Computed values

[HSE06 ΔSCF on r2SCAN+rVV10 geometries] dehydrated a-SiO₂ (strained, exposed Si sites, 1.4 free OH nm⁻²), C atom (bonded to 2 H, O and C) of intact adsorbed SiMe3(OEt), coverage 0.69 per nm² (remark: not checked against measurements; one small patch, and a learned potential made the glass; the surface is metastable, as it has a lower form): core-level C 1s binding-energy shift (relative to C bonded to 2 H, O and C in gaseous SiMe3(OEt)) = 0.99 eV